First-principles data

With r2SCAN, we obtain for In4SbN3 (Pm-3m) a V/N of 17 Å3/atom.
With HSE06, we obtain for YSc2In3Se6 (C2/m) a V/N of 27 Å3/atom.
Calculations on ordered Mg0.5Zn0.5Se (P-4m2) with PBEsol+U yield a V/N of 24 Å3/atom.
With AFQMC, we obtain for KBrCl2 (R-3m) an atomization energy per atom of 2.382 eV atom⁻¹.
With rSCAN, we obtain for CdZn2HgSTe3 (Amm2) a harmonic mean of the directional hole effective masses of 0.166 m_0.
Calculations on Li2TlAsBr6 (R-3) with HSE06 yield a V/N of 32 Å3/atom.
With SCAN+rVV10, we obtain for NiGe (nickel germanide) (P4/nmm) (-4.5% biaxial strain in the (110) plane) a density of electronic states g(E) within roughly 0.2 eV on either side of the Fermi level of 0.307 states/eV per atom, an average Fermi velocity of 5.912 10⁵ m/s, an energy difference ΔE with respect to the unstrained lattice of 74.98 meV atom⁻¹ and an average in-plane normal stress (+ tensile, − compressive) of -23.76 GPa.
With PBEsol, we obtain for Zr3Ta2Al (Cmmm) a density of electronic states g(E) within roughly 0.4 eV on either side of the Fermi level of 1.165 states/eV per atom and a highest Gamma-point phonon wavenumber of the calculated cell of 301.1 cm⁻¹.